DFT results

Ba3SrZn2W2O12 [R3m], La on Ba's site, site 3a at 0 0 0.5 by r2SCAN with HSE06 band edges (remark: further charges may be stable) -> unpaired electrons (charge +1) 0.00, unpaired electrons (charge 0) 1